DFT results

Q: What does r²SCAN+rVV10 give for Ge(100)-(2×1):Cl (one Cl on each dimer atom) with 4.7 Cl per nm² replaced by F (1.28 nm² cell) (remark: from a provisional projection)?
A: The initial-state average ICOHP of the back bonds to Ge left unbroken, for surface Ge that gains 1 added F neighbours is -4.98 eV and the mean ICOHP of remaining germanium–germanium back bonds after the modification at surface Ge attached to 1 added F is -5.12 eV.